According to rev-vdW-DF2, Al(C2H5)3 adsorbed on Al/Ni-terminated NiAl(110) precovered with 3.0 Me-amd per nm² (1.64 nm² cell, Me-amd: N,N'-dimethylacetamidinate) has an Al–C bond length in the adsorbate of 1.98 Å and an internal C-C bond length of the adsorbate of 1.54 Å.